Calculated properties

According to r²SCAN+rVV10, antipolar orthorhombic Pbca Hf$_{0.5}$Zr$_{0.5}$O$_{2}$ with a thulium cation fraction of 12.5% and a compensating oxygen-vacancy concentration of 3.12% of O sites (stress-free, Hf$_{14}$Zr$_{14}$Tm$_{4}$O$_{62}$ SQS supercell, one configuration) has an effective coordination number of Tm of 6.7, a mean bond length at Tm sites of 2.265 angstrom, an effective coordination number of Hf of 6.6, a mean bond length at Hf sites of 2.124 angstrom, an effective coordination number of Zr of 6.6 and a mean bond length at Zr sites of 2.142 angstrom.